DFT results

Calculations on the (Ca_Ga + Li_Ga) complex in gallium mononitride (GaN) (charge -2, spin 1/2, about Cs symmetry, nucleus: N with 2 Ga at 1.90 Å, 1 Li at 2.07 Å and 1 Ca at 2.19 Å, with the most spin) with r2SCAN on HSE06 geometries (remark: in a test radical the isotropic part was over 25% off the all-electron value) yield an a_iso(¹⁴N) of 51.2 MHz and a ¹⁴N anisotropic hyperfine constant b (A∥ = a + 2b) of 36.3 MHz.
With HSE06, we obtain for Ag_Si in beta-trisilicon tetranitride (P6_3/m, hexagonal) (charge -1, spin 1, about Cs symmetry, nucleus: N with 3 Si at 1.72 to 1.74 Å, 4.62 Å from the atom with the most spin) an a_iso(¹⁴N) of 3.83 MHz, a ¹⁴N anisotropic hyperfine constant b (A∥ = a + 2b) of 1.35 MHz, a ¹⁴N nuclear quadrupole coupling constant of -2.09 MHz, an asymmetry parameter of the electric-field-gradient (EFG) tensor of 0.15, an atomic spin population (Voronoi partitioning) of 0.047 electrons and a l = 0 projected spin population in the atom's PAW sphere of 0.003 electrons.
With HSE06, we obtain for Ni_B in c-boron nitride (charge 0, spin 3/2, about Td symmetry, nucleus: N with 3 B at 1.53 Å and 1 Ni at 1.79 Å, 1.79 Å from the atom with the most spin, mean of 4 alike) an a_iso(¹⁴N) of 5.97 MHz, a ¹⁴N anisotropic hyperfine constant b (A∥ = a + 2b) of 3.88 MHz, a ¹⁴N nuclear quadrupole coupling constant of -0.60 MHz, an asymmetry parameter of the electric-field-gradient (EFG) tensor of 0.00, an atomic spin population (Voronoi partitioning) of 0.216 electrons and a l = 0 projected spin population in the atom's PAW sphere of 0.009 electrons.
Calculations on the (Y_Al + N_i) complex in aluminium nitride (AlN) (charge +1, spin 1, about C1 symmetry, nucleus: N with 4 Al at 1.85 to 1.91 Å, 3.61 Å from the atom with the most spin) with HSE06 yield an a_iso(¹⁴N) of 3.01 MHz, a ¹⁴N anisotropic hyperfine constant b (A∥ = a + 2b) of 0.88 MHz, a ¹⁴N nuclear quadrupole coupling constant of -0.48 MHz, an asymmetry parameter of the electric-field-gradient (EFG) tensor of 0.59, an atomic spin population (Voronoi partitioning) of 0.033 electrons and a l = 0 projected spin population in the atom's PAW sphere of 0.002 electrons.